First-principles data

crystal	case	theory	remark	ionic polarisation (point-charge model, formal valences) [μC/cm²]
perovskite-type SrTiO<sub>3</sub> in which bismuth replaces 1 of the strontium atoms and scandium replaces 1 of the titanium atoms in 8 formula units	one quasi-random cell, stress-free, space group R3, pseudocubic axes a ≤ b ≤ c	DFT-PBEsol	not checked against measurements; the cell is polar, so this may be a frozen ferroelectric's response; omits the quantum motion that keeps real SrTiO3 non-polar; includes local shifts around the defects	26.5
perovskite-type CaTiO<sub>3</sub> in which sodium replaces 1 of the calcium atoms and niobium replaces 1 of the titanium atoms in 8 formula units	single stress-free SQS cell, P1, axes a<sub>pc</sub> ≤ b<sub>pc</sub> ≤ c<sub>pc</sub>	DFT (LDA)	not checked against measurements; the perovskite cell's tilts and polarity may come from its cation order; the cell is polar, so this may be a frozen ferroelectric's response; includes local shifts around the defects	9.2
perovskite CaTiO<sub>3</sub> with 2 Bi substituting for Ca and 1 Ca vacancy per 8 formula units	min-energy config. found, stress = 0, SG Pm, axes a<sub>pc</sub> ≤ b<sub>pc</sub> ≤ c<sub>pc</sub>	DFT-PBEsol	not checked against measurements; the perovskite cell's tilts and polarity may come from its cation order; the cell is polar, so this may be a frozen ferroelectric's response; includes local shifts around the defects	18.2
perovskite-phase BaTiO<sub>3</sub> with 1 yttrium substituted for titanium and 1 hydrogen interstitial for every 8 formula units	most stable configuration found, fully relaxed, P1 symmetry, pseudocubic a ≤ b ≤ c	r2SCAN+rVV10	not checked against measurements; the cell is polar, so this may be a frozen ferroelectric's response; includes local shifts around the defects	22.9
perovskite BaZrO<sub>3</sub> supercell of 8 formula units with 1 Ba replaced by Bi and another 1 by Li	minimum-energy configuration among those sampled, fully optimized, P4mm symmetry, a ≤ b ≤ c in pseudocubic notation	DFT (LDA)	not checked against measurements; the cell is polar, so this may be a frozen ferroelectric's response; includes local shifts around the defects	22.6
perovskite CaTiO3 with 1 Mg for Ti and 2 Nb for Ti in 8 formula units	lowest arrangement found, stress-free, space group P1, pseudocubic axes a ≤ b ≤ c	DFT (LDA)	not checked against measurements; the cell is polar, so this may be a frozen ferroelectric's response; includes local shifts around the defects	3.6
Sc-substituted rutile TiO<sub>2</sub> (8-f.u. supercell, 2 Sc_Ti, 1 oxygen vacancy)	lowest-energy arrangement considered, (101) film with in-plane lattice parameters fixed to those of SnO<sub>2</sub>, SG P1, axes as in ideal rutile	DFT-PBEsol	not checked against measurements; the film keeps a shear from its dopants' order; undoped rutile TiO2 comes out much too soft; includes local shifts around the defects	8.1
perovskite CaTiO<sub>3</sub> with 2 Nd substituting for Ca and 1 Ca vacancy per 8 formula units	lowest-energy supercell configuration found, free of stress, orthorhombic Pmm2, pseudocubic cell edges a ≤ b ≤ c	DFT-PBEsol	not checked against measurements; the perovskite cell's tilts and polarity may come from its cation order; the cell is polar, so this may be a frozen ferroelectric's response; includes local shifts around the defects	28.3
Zn-doped rutile TiO<sub>2</sub> with 1 Zn replacing Ti and 2 interstitial H per 16 formula units	most stable configuration found, cell and ions fully relaxed, P1 symmetry, ideal rutile axes (a ≤ b)	DFT-PBEsol	not checked against measurements; the rutile cell can't hold a distortion that may lower it; functionals disagree on whether it's polar; the cell is polar, so this may be a frozen ferroelectric's response; undoped rutile TiO2 comes out much too soft; includes local shifts around the defects	1.7
perovskite-type BaZrO<sub>3</sub> in which yttrium replaces 1 of the zirconium atoms and fluorine replaces 1 of the oxygen atoms in 8 formula units	stress-free monoclinic Cm phase, most stable ordering found, pseudocubic frame with a ≤ b ≤ c	r2SCAN+rVV10	not checked against measurements; the cell is polar, so this may be a frozen ferroelectric's response; includes local shifts around the defects	1.0
perovskite-type CaTiO<sub>3</sub> in which sodium replaces 2 of the calcium atoms and tantalum replaces 2 of the titanium atoms in 8 formula units	single stress-free SQS cell, P1, axes a<sub>pc</sub> ≤ b<sub>pc</sub> ≤ c<sub>pc</sub>	DFT-PBEsol	not checked against measurements; the perovskite cell's tilts and polarity may come from its cation order; the cell is polar, so this may be a frozen ferroelectric's response; includes local shifts around the defects	16.2
rutile TiO2 with 1 P for Ti and 1 N for O in 16 formula units	lowest arrangement found, stress-free, space group Cm, the ideal rutile cell's axes a ≤ b	DFT-PBEsol	not checked against measurements; the rutile cell is partly reconstructed; the rutile cell can't hold a distortion that may lower it; the cell is polar, so this may be a frozen ferroelectric's response; undoped rutile TiO2 comes out much too soft; includes local shifts around the defects	32.4